Task: estimate the hybrid DFT (HSE06) result for a (0 1 0) slab of CsTlCu2Cl4 (cesium thallium copper chloride) (space group I222) (4.0-Å-thick slab).
Answer: conduction band minimum below the vacuum level 2.02 eV